DFT results

tetragonal Y2Pd5Si2 (P4/mmm, #123) was studied in r2SCAN+rVV10, where its E_form equals -0.99 eV atom⁻¹.